DFT results

## Ga3 Rh4 Ti1 (P4/mmm, tetragonal)
r²SCAN results
resistivity × MFP, worst axis: 26.5 ×10⁻¹⁶ Ω m²

## Bi1 Ca2 O6 Rb3 (C2/m, monoclinic)
r²SCAN results
volume: 16.9 A^3/atom

## Ce1 Ho3 Rb3 Se8 (R-3m, rhombohedral)
r²SCAN+rVV10 results
remark: 4f levels left out
convex hull distance ΔE_hull: 24 meV/atom
mass per unit volume: 5.31 g/cm³

## Ba4SiP4 (P-43n)
HSE06 results
computed energy band gap: 1.75 eV

## Bi1 Se7 Sn4 (Cm, monoclinic)
r²SCAN+rVV10 results
Drude plasma energy ħΩ_p: 1.66 eV
r.m.s. Fermi speed: 2.68 ×10⁵ m/s
λ × ρ_0: 53.3 ×10⁻¹⁶ Ω m²
smallest intraband plasma frequency: 0.78 eV
maximum plasma frequency: 2.04 eV
figure of merit ρλ along the optimal transport axis: 36.9 ×10⁻¹⁶ Ω m²

## Ag3 Pd6 Sb1 (P2_1/m, monoclinic)
r²SCAN results
formation enthalpy: -0.20 eV atom⁻¹

## Ca2 Cu3 Si1 (R-3m, rhombohedral)
r²SCAN results
Ca-site V_zz: -0.46 ×10²¹ V/m²
calcium electric field gradient (EFG) asymmetry parameter: 0.00
absolute value of the nuclear quadrupole coupling constant of calcium: 0.457 MHz
Ca NQR frequency ν_NQR (highest line): 0.098 MHz
Cu-site V_zz: -2.59 ×10²¹ V/m²
copper electric field gradient (EFG) asymmetry parameter: 0.09

## K2 O4 Pt1 Rb1 (I-4m2, tetragonal)
HSE06 results
computed E_g^dir: 2.06 eV

## Ag3 La1 Ni2 (P6/mmm, hexagonal)
r²SCAN results
interband part of Im ε(ω) at a photon energy of 3 eV: 9.6
interband part of Im ε(ω) at a photon energy of 5 eV: 4.6

## In2GaSn (P4/mmm)
r²SCAN results
bulk modulus: 46 GPa

## Hf3 Ru2 Ta1 (P4/mmm, tetragonal), 99Ru Mössbauer spectrum
r²SCAN results
Ru IS vs. Ru metal: -0.08 mm/s
Ru quadrupole interaction eQV_zz: -0.05 mm/s
Ru-site V_zz: -0.63 ×10²¹ V/m²
ruthenium electric field gradient (EFG) asymmetry parameter: 0.00

## Cu1 F7 Tl1 Zr1 (Cmcm, orthorhombic)
r²SCAN results
magnitude of m_s(Cu) with SOC: 0.80 Bohr magnetons

## Au4 Ba1 In1 (C2/m, monoclinic)
r²SCAN results
interband part of Im ε(ω) at a photon energy of 3 eV: 6.8
interband part of Im ε(ω) at a photon energy of 5 eV: 5.1

## Cs2 F10 H4 V1 (P2_1/c, monoclinic)
r²SCAN+U results
convex hull distance ΔE_hull: 0.0 meV/atom
mass per unit volume: 3.38 g/cm³

## Al1 Ga1 Pd2 Sr1 (P4/nmm, tetragonal)
r²SCAN results
interband part of Im ε(ω) at a photon energy of 3 eV: 3.6
interband part of Im ε(ω) at a photon energy of 5 eV: 4.2

## zinc orthotitanate (C2/m, monoclinic)
r²SCAN results
hole mass 17° off the ab-plane normal: 1.2 mₑ
hole effective mass along b: 1.7 mₑ
hole effective mass at 17° from the a axis: 2.9 mₑ

## Cd1 Cl6 (P-1, triclinic)
r²SCAN+SOC results
spin-orbit-induced spin splitting in the valence band: 0.00 meV
coefficient α of the SOC-induced valence-band spin splitting: 0.00 eV Å
spin splitting Δ_CB: 0.00 meV
conduction-band spin-splitting constant α: 0.00 eV Å

## Fe1 La4 Sb2 Se10 (Pbcm, orthorhombic)
r²SCAN+rVV10 results
average Bader volume of La: 21.4 Å^3
average Bader volume of Fe: 12.8 Å^3
average Bader volume of Sb: 21.7 Å^3
average Bader volume of Se: 28.7 Å^3

## Br4 Pb1 V1 (C2/m, monoclinic)
r²SCAN+U+rVV10 results
effective mass of electrons: 1.40 mₑ

## Ba2 Fe2 Ge2 N1 (C2/m, monoclinic)
r²SCAN results
elastic stiffness C44: 23.0 GPa
elastic stiffness C55: 26.6 GPa
elastic stiffness C66: 33.2 GPa
elastic stiffness C15: -6.2 GPa
elastic stiffness C25: 7.8 GPa
elastic stiffness C35: -6.9 GPa

## Al2 Cl6 I2 Mn1 (C2/m, monoclinic)
HSE06 results
computed energy band gap: 4.73 eV

## Pd2 Rh1 Te6 (P-31m, trigonal)
r²SCAN+rVV10 results
unscreened intraband plasma energy: 4.61 eV
smallest principal value of unscreened ħω_p: 4.00 eV
lowest plasmon energy: 18.51 eV
plasmonic FOM (−Re ε/Im ε) at 633 nm: 0.38
α_s (opaque sample): 33 %
fraction of daylight transmitted by a 10-nm-thick film: 19 %

## ordered HfTe0.5Se1.5 (P-3m1, trigonal)
r²SCAN+rVV10 results
E(VB) − E(VB−1): 0.00 eV

## Ba2 In1 Pt6 Si1 (C2/m, monoclinic)
r²SCAN results
formation enthalpy: -0.79 eV atom⁻¹